Simulation summary

Formula; Case; Functional; Remark; Interaction energy (1.8 Å apart) [eV]; Interaction energy (2 Å apart) [eV]; Interaction energy (2.2 Å apart) [eV]
isolated neutral Ta–Au diatomic system; lowest state found, E(AB) − E(A) − E(B); scalar-relativistic LDA; "not checked against measurements; lacks spin-orbit coupling, which matters here"; 3.503; -1.282; -3.016